First-principles data

crystal  system  method  remark  result
Σ5 (310)[001] symmetric tilt coincidence-site-lattice boundary in CsCl-type NiAl with Cl occupying the Al site  solute concentration at the boundary of 1 atom/0.78 nm²  r²SCAN  not checked against measurements; a lower, rearranged form isn't counted; the host has moments that may be an artifact  Rice-Wang ΔW_sep per solute, most favorable free-surface site on either side of the fracture (< 0 embrittling) -3.17 eV; W_sep(segregated) − W_sep(clean), solute at the lowest-energy site on either fracture surface -0.65 J/m2; solute segregation energy to the free surface of NiAl, substitutional bulk reference, most favourable site on either fracture surface (negative favours segregation) -5.26 eV
polar orthorhombic (Pca21) Hf0.5Zr0.5O2 with Ce on 9.38% of the cation sites  stress-free, one quasi-random Zr15Hf14Ce3O64 cell  r²SCAN  -  average clamped static dielectric constant 25.7; εa at fixed strain (static, long axis) 22.1; static relative permittivity εr along the b axis at constant strain 27.4; static dielectric constant along the polar c axis at fixed strain 27.7
amorphous InGaZnO4 (cooled at 270 K/ps)  O atom (of a hydroxyl; neighbours Zn at 2.03 Å (which has 4 O), In at 2.21 Å (6 O), In at 2.62 Å (6 O); H at 0.978 Å; 0.98 Å from the defect) at an O vacancy holding two H (charge +2; as one H on metal and a hydroxyl; the missing O was bonded to 1 In, 1 Ga and 2 Zn; nearest metals Ga at 1.8 Å, Zn at 2.1 Å, In at 2.3 Å, Zn at 2.5 Å and Zn at 3.3 Å)  HSE06 ΔSCF on r2SCAN geometries  a learned potential made the glass; without the cell's charged background, about 0.2 eV higher per unit of positive charge  ΔBE(O 1s) relative to the O mean in the defect-free film 0.80 eV
gaseous TaI5  partial pressure 10 Pa in 100 Pa of N₂  r2SCAN-D4//PBE0-D3(BJ)  not checked against measurements  log10 f_monomer at equilibrium, formula-unit basis, 100 °C 0.0; log10 f_monomer at equilibrium, formula-unit basis, 200 °C 0.0; log10 f_monomer at equilibrium, formula-unit basis, 300 °C 0.0; log10 f_monomer at equilibrium, formula-unit basis, 400 °C 0.0